{"formula": "Zr2Mo3WO16", "sg": "P1", "case": "-0.5% biaxial strain in the (001) plane", "xc": "DFT-r2SCAN", "distance from tungsten to the furthest atom in its first coordination sphere [angstrom]": 2.045, "(001) out-of-plane strain [%]": 0.367}
{"formula": "double perovskite Ca3WO6", "case": "-1.2% uniaxial strain along [100]", "xc": "DFT-r2SCAN", "distance from tungsten to the furthest atom in its first coordination sphere [angstrom]": 1.941, "average strain perpendicular to the loading direction [%]": 0.343}
{"formula": "orthorhombic WGeO4", "sg": "#52", "xc": "DFT-r2SCAN", "distance from tungsten to the furthest atom in its first coordination sphere [angstrom]": 2.085}
{"formula": "WIr5", "sg": "Amm2", "case": "-2.4% biaxial strain in the (100) plane", "xc": "DFT-r2SCAN", "distance from tungsten to the furthest atom in its first coordination sphere [angstrom]": 2.730, "(100) out-of-plane strain [%]": 1.675}